DFT results

crystal & case & method & remark & result \\
\hline
CH2CHC(O)CHCCHC(a) → CH2CHCO(a) + CHCCHC(a) on the rhodium (111) surface & - & optB88-vdW//rev-vdW-DF2 & not checked against measurements & energy change of the surface reaction, each species adsorbed on its own 0.29 eV \\
NH2/NH-terminated β-Si3N4(0001) (6.0 and 6.0 nm⁻², respectively) & reaction N-SiH2(NEt2)* + N → N-SiH2(NEtCHMe)* + NH (hydrogen abstraction by a radical; following N-H* + SiH2(NEt2)2 → N-SiH2(NEt2)* + HNEt2; the grafted Si is bonded to one NH of the surface), computational cell spanning 1.50 nm^2 & HSE06-D3(BJ)//r2SCAN+rVV10 & not checked against measurements & reaction energy with reactants and products at infinite separation 0.34 eV; ΔE_rxn from separated reactants to products still adsorbed on the surface 0.16 eV; ΔE_des (gaseous product) 0.19 eV \\
amorphous InGaZnO4 network & reaction Zn-O + HF → Zn-F + H-O of one molecule with one Zn-O bond, single representative site, bond length 1.99 Å, nearest neighbors 4 O for the attacked Zn and 3 Zn and 1 In for the leaving O, whose other bonds lie at 107°, 108° and 126° to the breaking bond & r2SCAN+rVV10 & this method missed its lab check on reaction energies; a learned potential made the glass; other bonds change too; the search is unsure in glasses with a metal; the molecule falls apart with no barrier & reaction energy ΔE referenced to the isolated molecule and the bare glass, negative if favorable 0.05 eV \\
Si(110) surface with each topmost Si atom bonded to one H atom & etch step (*Si)(*SiH)2SiH + H(g) → (*SiH)2SiH2 + *Si• (H• breaking the Si-Si back bond), lateral cell size: 1.25 nm² & rev-vdW-DF2//r2SCAN+rVV10 & not checked against measurements & product energy minus the sum of the isolated reactant energies -1.03 eV \\
loss of one H atom from adsorbed CH2CH to the Co(0001) surface, leaving C2H2* and H* & - & rev-vdW-DF2 & not checked against measurements & energy change of the surface reaction, each species adsorbed on its own -0.77 eV \\
the reaction H2O* → OH* + H* on Ir(111) precovered with 13.6 F per nm² & 1.03 nm² cell & rev-vdW-DF2 & not checked against measurements & energy change of the surface reaction, each species adsorbed on its own 1.32 eV \\
bare W(110) surface & reaction Mo(cht)(CO)3 → Mo(cht)(CO)2* + CO* (Mo(cht)(CO)3 = tricarbonyl(cycloheptatriene)molybdenum) at a full inhibitor layer of 3-hexyne (bound by hexyne → C6H9* + ½ H2; 3.4 per nm²), 1.48 nm² periodic slab model & optB88-vdW//r2SCAN+rVV10 & not checked against measurements; a product has no bond to the surface, and might desorb & reaction energy from the separated reactants to the adsorbed products 0.97 eV \\
CCHCHC(ads) → CHCHC(ads) + C(ads) on Ru(10-11) & - & RPBE//rev-vdW-DF2 & not checked against measurements & energy change of the surface reaction, each species adsorbed on its own -0.12 eV \\
hydrogenated amorphous silicon carbonitride (SiCN:H) with 39% H (modelled as Si36N22C28H54) & reaction Si-N + CH3OH → Si-OCH3 + H-N of one molecule with one Si-N bond, mean over 3 typical bonds & rev-vdW-DF2 on r2SCAN+rVV10 geometries & the same calculation in r2SCAN+rVV10 missed its lab check on reaction energies; the glass is a bond-switching model; at some sites the attacked bond doesn't fully break & reaction energy ΔE referenced to the isolated molecule and the bare glass, negative if favorable 1.00 eV \\
reaction Ni(CH3CH(CH3)NC(CH2)NCH(CH3)CH3)* → Ni* + CH3CH(CH3)NC(CH2)NCH(CH3)CH3* on Ni/Si-terminated NiSi(111) & - & optB88-vdW//rev-vdW-DF2 & this method puts whole depositions too far uphill & energy change of the surface reaction, each species adsorbed on its own 0.03 eV \\
reaction MoH(Cp)* → MoH* + (Cp)* on Mo(110) & - & r2SCAN+rVV10//rev-vdW-DF2 & this method puts whole depositions too far uphill & energy change of the surface reaction, each species adsorbed on its own 0.16 eV \\
amorphous Si4O5N2 network & reaction Si-N + NH3 → Si-NH2 + H-N of one molecule with one Si-N bond, one representative 1.71 Å bond, attacked Si coordinated by 1 O and 3 N, leaving N by 3 Si at 113° and 119° to that bond & PBE0-D3(BJ) on r2SCAN+rVV10 geometries & the same calculation in r2SCAN+rVV10 missed its lab check on reaction energies; a learned potential made the glass; the attacked bond doesn't fully break & reaction energy ΔE referenced to the isolated molecule and the bare glass, negative if favorable 1.64 eV \\